Computed values

r2SCAN meta-GGA predicts that FeIn (P4/mmm) has a net magnetic moment of 0.00 μB per atom. r2SCAN meta-GGA gives AgAu$_4$I$_4$Cl (I2$_1$2$_1$2$_1$) a net magnetic moment of 0.00 μB per atom. r2SCAN+U gives In3VO4 (P63) a net magnetic moment of 0.00 μB per atom. r2SCAN+rVV10 gives TlNbI$_3$Br$_3$ (R3) a net magnetic moment of 0.00 μB per atom. r2SCAN+rVV10 gives SiO(SeO3) (C2/m) a net magnetic moment of 0.00 μB per atom. r2SCAN meta-GGA gives W2FeB2 (Immm) (remark: the magnetic order is undecided) a net magnetic moment of 0.00 μB per atom. r2SCAN meta-GGA gives Sn2PSe (R-3m) a net magnetic moment of 0.00 μB per atom. r2SCAN meta-GGA gives zinc blende RuC a net magnetic moment of 0.00 μB per atom.